thortveitite-type yttrium disilicate, +0.75% equibiaxial strain in (100) by HSE06@PBE → computed minimum vertical band gap 6.683 eV
InGa2AlO6 (R3) by HSE06@PBE → computed minimum vertical band gap 4.517 eV